Computed values

| crystal | space group | case | method | remark | result |
|---|---|---|---|---|---|
| WVMo2Se8 | Cm, no. 8 | - | rev-vdW-DF2 | - | atomic volume 20.2 A^3/atom |
| Au4Zn | R-3m, no. 166 | (10-11) face, slab thickness = 10.0 Å | TM | - | workfunction 4.79 eV |
| Sb2Te5 | C2/m | sheet, 1 layer | rVV10 | - | nearest-neighbor distance averaged over all atoms 2.923 Å; geometric thickness (center to center of the outermost atoms) 4.431 Å; length of lattice vector a 4.189 Å; b-axis length 19.28 Å |
| betaII-lithium manganese silicate | - | neutral O-site vacancy (site 1 of 3), supercell size: 32 atoms | r2SCAN+rVV10 | - | theoretical widest band gap in the vicinity of the Fermi level 2.539 eV; theoretical electronic gap between occupied and empty levels 2.539 eV |
| LaMnSbO6 | P312, no. 149 | (11-20) face, slab thickness = 7.7 Å | TASK | - | total magnetic moment per atom 0.33 μ_B/atom |
| Ga2AlB5N8 | R3m, no. 160 | C replacing N (site 6 of 8), x_C = 12.5% | HSE06 | - | theoretical electronic gap between occupied and empty levels 0.000 eV |
| Ca2MnN3 | P-1, no. 2 | - | r2SCAN | doubtful | ΔH_f -0.97 eV/atom |
| Co4PdNi | P-6m2, no. 187 | - | EAM (force field) | - | elastic modulus C44 51.94 GPa; VRH Poisson's ratio 0.351; longitudinal wave speed c_L in a polycrystal 5.182 km s⁻¹; transverse acoustic velocity v_T in polycrystalline form 2.483 km s⁻¹; Debye temperature from elastic wave velocities 364.6 K |
| VCoAs | - | (110) film, about 8 Å thick (on the ordered crystal's own axes), with Ru for the outermost Co | PBEsol+DMFT | - | largest lasting magnetic moment of any d shell in the paramagnetic regime 0.501 Bohr magnetons; largest instantaneous d-shell magnetic moment 1.907 Bohr magnetons; ratio of the quasiparticle effective mass to the band mass 1.374 |
| CuHg2BS4 | I-4, no. 82 | (100) face, slab thickness = 13.6 Å | SCAN+rVV10 | doubtful: it includes the strain energy of another functional's geometry | surface energy per unit area 0.73 J/m2 |
| Cu2ZnO3 | Pmmn | (100) surface, 7.8 Å film | r2SCAN+rVV10 | - | ionization potential 4.76 eV |
| La3Au8Al3 | P-1 | neutral Au vacancy (site 3 of 4), 28-atom cell, from the pure elements | WC | doubtful: it includes the strain energy of another functional's geometry | E_form 1.89 eV |